DFT results

At the PBEsol level, Mg2Ni2Si3 (space group C2/m) (+1% uniaxial strain along [100]) shows an average DOS within approximately ±0.2 eV of the Fermi level of 0.299 states/eV per atom, an E_strain of 0.716 meV/atom and a σ_uniaxial (tensile > 0) of 1.737 GPa.
At the SevenNet-l3i5 (machine-learned potential) level, ZrO₅ (space group No. 63) (remark: doubtful: it includes the strain energy of another functional's geometry) shows a formation energy of -0.99 eV/atom.
According to HISS, C₄H₄N₈ (space group No. 14) (at 6 GPa) has a me* of 1.22 m0.
According to PBEsol, B2 IrAl (+0.75% biaxial strain in the (111) plane) has an average volume per atom of 13.5 A^3/atom.
According to PET-OMat-S (machine-learned potential), MoCoNi₂Si₅ (space group No. 44) (remark: without LO-TO splitting) has a highest-frequency Γ mode without LO–TO splitting of 370 cm⁻¹.
According to r²SCAN, Ru₂PdNi₃GeSi₂ (space group No. 40) (at 1.5 GPa) has a longest Pd–neighbour distance in the first coordination sphere of 3.098 Å and a ΔV/V of -0.650 %.
According to r²SCAN, FrRbMnF₅ (space group No. 47) has an average volume per atom of 20.8 A^3/atom.
At the PBEsol level, wolframite-type NiMoO4 (space group P2/c) (spins up-up-down) shows a magnetic moment per atom of 0.11 μB per atom.